Computed values

Al4GaAs5 (I-4) by PBEsol+D3 -> hole effective mass (harmonic mean over directions) 0.209 m_e
BeAg2SiS4 (#5), ordered C2 structure by DFT (PBEsol) (remark: doubtful) -> hole effective mass (harmonic mean over directions) 0.789 m_e